Q: What does r²SCAN ΔSCF give for an In atom (neighbours O at 2.09, 2.09, 2.15, 2.17 and 2.23 Å; nearest metal Ga at 3.20 Å; 2.42 Å from the defect) at interstitial H (charge +1; as a hydroxyl; nearest metals In at 2.4 Å, In at 2.6 Å, Ga at 2.9 Å, In at 3.0 Å and Ga at 3.1 Å) in amorphous form of InGaZnO4 (remark: not checked against measurements; a learned potential made the glass; without the cell's charged background, about 0.2 eV higher per unit of positive charge)?
A: The ΔE_B(In 3d) with respect to the pristine-film In average is 0.47 eV.